{"compound": "RuP4", "space_group": "C2221", "method": "PBEsol", "heat of formation [eV per atom]": -0.50}
{"compound": "RuNb₃", "space_group": "P2₁/m, no. 11", "method": "PBEsol", "remark": "doubtful: it relaxed to a cell whose proportions differ from the given one's by over 8%", "heat of formation [eV per atom]": -0.14}
{"compound": "Mg₂Ge₃ZnO₆", "space_group": "Pm, no. 6", "method": "LDA", "remark": "doubtful: it includes the strain energy of another functional's geometry", "heat of formation [eV per atom]": -1.80}
{"compound": "Nb₃MnFe₂", "space_group": "P4/mmm, no. 123", "method": "optB88-vdW", "remark": "doubtful: it includes the strain energy of another functional's geometry", "heat of formation [eV per atom]": -0.08}
{"compound": "FeIr₉Cu₂", "space_group": "P4/mmm, no. 123", "method": "SOGGA", "remark": "doubtful: it includes the strain energy of another functional's geometry", "heat of formation [eV per atom]": 0.15}
{"compound": "Hf₄IrZn₃", "space_group": "Pmmm, no. 47", "method": "optB88-vdW", "remark": "doubtful: it includes the strain energy of another functional's geometry", "heat of formation [eV per atom]": -0.43}
{"compound": "TaCoNi", "space_group": "Cmcm, no. 63", "method": "LDA", "heat of formation [eV per atom]": -0.34}
{"compound": "Ba₄Sn₂Sb₅", "space_group": "P2/m, no. 10", "method": "LDA", "remark": "doubtful: it includes the strain energy of another functional's geometry", "heat of formation [eV per atom]": -0.75}